First-principles data

Task: estimate the SG4 result for Zr$_2$Nb$_2$AlGa (P4mm) (m/n superlattice, m = 1, n = 1).
Answer: reflectance at 589 nm 49.22 %, optical constant n at 589 nm 3.236, k at 589 nm 2.747, optical constant n at 193 nm 1.615 and k at 193 nm 2.040

Task: estimate the BLYP result for NbPt$_2$ (Immm).
Answer: near-Fermi-level density of states (DOS, window half-width ≈ 0.4 eV) 0.644 states/eV per atom

Task: estimate the WC result for BaSrCaMg (P4mm) (m/n superlattice, m = 1, n = 1).
Answer: near-Fermi-level density of states (DOS, window half-width ≈ 0.4 eV) 1.175 states/eV per atom

Task: estimate the DFT-PBEsol result for Th2CuAgAs2O2 (P-4m2).
Answer: reflectance at 589 nm 47.14 %, optical constant n at 589 nm 4.566, k at 589 nm 1.890, optical constant n at 193 nm 2.209 and k at 193 nm 1.855

Task: estimate the PET-OMat-S (machine-learned potential) result for Zn$_2$TeSe (I$\bar{4}$2d).
Answer: ΔE$_f$ -0.58 eV atom⁻¹

Task: estimate the HISS result for a sheet of NiO2.
Answer: electron affinity χ 6.82 eV

Q: What does vdW-DF2 give for SnSiC (I$\bar{4}$m2)?
A: The ΔE$_f$ is 0.70 eV atom⁻¹.

Q: What does DFT-r2SCAN give for In$_2$AsP (Cm)?
A: The crystal density is 5.144 g cm⁻³, the mean nearest-neighbour (NN) spacing is 2.582 Å, the unit-cell parameter a is 15.73 Å, the unit-cell parameter b is 4.240 Å, the c lattice constant is 7.340 Å and the lattice angle β of the conventional cell is 117.8 °.

Task: estimate the DFT-PBEsol result for HgSnSe (Cmme).
Answer: reflectance at 589 nm 63.59 %, optical constant n at 589 nm 4.284, k at 589 nm 4.376, optical constant n at 193 nm 0.958 and k at 193 nm 1.669

Q: What does PET-OMat-S (machine-learned potential) give for CaCoAuGe$_2$ (I$\bar{4}$m2)?
A: The c$_{44}$ is 33.99 GPa, the maximum phonon frequency at Γ (simulation cell) is 220.3 cm⁻¹, the Poisson's ratio (Hill) is 0.325, the longitudinal wave velocity of the polycrystalline aggregate is 3.914 km s⁻¹, the polycrystalline transverse sound velocity is 1.993 km s⁻¹ and the Debye temperature Θ$_D$ from the average sound velocity is 249.9 K.

Task: estimate the DFT-HSE06 result for Cs$_2$LaScCd$_2$S$_6$ (C2/m) (m/n superlattice, m = 1, n = 1).
Answer: optical absorption threshold at 10 per micron 3.860 eV, reflectance at 589 nm 15.00 %, optical constant n at 589 nm 2.264, k at 589 nm 0.000, optical constant n at 193 nm 2.079 and k at 193 nm 1.245

Q: What does DFT-r2SCAN give for Ba$_2$Ir$_3$Pt (R$\bar{3}$m)?
A: The ΔE$_f$ is -0.33 eV atom⁻¹.

Task: estimate the DFT-r2SCAN result for TiTcNiAl (F$\bar{4}$3m).
Answer: ΔE$_f$ -0.60 eV atom⁻¹

Task: estimate the DFT-r2SCAN result for Y$_2$GaSn$_2$ (Immm).
Answer: unit-cell parameter a 4.134 Å, unit-cell parameter b 6.897 Å, c lattice constant 8.952 Å, crystal density 6.310 g cm⁻³, mean nearest-neighbour (NN) spacing 2.984 Å and mean interatomic distance between gallium and its 8 nearest neighbouring atoms 3.038 Å

Task: estimate the HSE12s result for FeCoNi$_2$ (P4/mmm).
Answer: calculated electronic band gap 0.00 eV

Q: What does rMS-RPBEl give for Sr2AlInSn3 (Cm) (1 + 1 superlattice)?
A: The near-Fermi-level density of states (DOS, window half-width ≈ 0.4 eV) is 0.399 states/eV per atom.

Task: estimate the HLE17 result for ZnSiAsP (P$\bar{4}$) (m/n superlattice, m = 2, n = 2).
Answer: harmonic average of the effective mass of holes over crystal directions 0.373 m₀

Task: estimate the DFT-r2SCAN result for Zr$_4$FeCo (I422).
Answer: unit-cell parameter a 6.257 Å, c lattice constant 5.671 Å, crystal density 7.175 g cm⁻³, mean nearest-neighbour (NN) spacing 2.702 Å and mean interatomic distance between iron and its 10 nearest neighbouring atoms 2.729 Å

Task: estimate the DFT-PBEsol result for MgCu2SnS4 (P-42m).
Answer: cell volume per atom 20.2 Å³ per atom

Q: What does DFT (LDA) give for Cs2MnCdBr6 (P-3m1) (1 + 1 superlattice)?
A: The calculated electronic band gap is 1.87 eV.

Q: What does MS1 give for TiWSi$_2$O$_8$ (Imm2) (m/n superlattice, m = 1, n = 1) (remark: doubtful: it includes the strain energy of another functional's geometry)?
A: The ΔE$_f$ is -2.46 eV atom⁻¹.

Task: estimate the LAK result for Ni$_3$Si (trinickel silicide) (Pm$\bar{3}$m).
Answer: ΔE$_f$ -0.32 eV atom⁻¹
Experimentally, Ni3Si (Pm-3m) has a formation enthalpy of -149 kJ/mol (298 K).

Q: What does SevenNet-0 (machine-learned potential) give for W$_2$Co$_5$Ir$_5$ (Pmmm) (m/n superlattice, m = 1, n = 1)?
A: The compression modulus is 272 GPa.

Task: estimate the DFT (LDA) result for Fe6SiGe (P-4m2) (2 + 2 superlattice).
Answer: magnetocrystalline anisotropy energy per unit volume (positive values favor an easy axis) -0.001 MJ/m³, μ$_{orb}$ of the most magnetic element 0.046 μB, Poisson's ratio (Hill) 0.302, longitudinal wave velocity of the polycrystalline aggregate 6.433 km s⁻¹, polycrystalline transverse sound velocity 3.424 km s⁻¹ and Debye temperature Θ$_D$ from the average sound velocity 515.0 K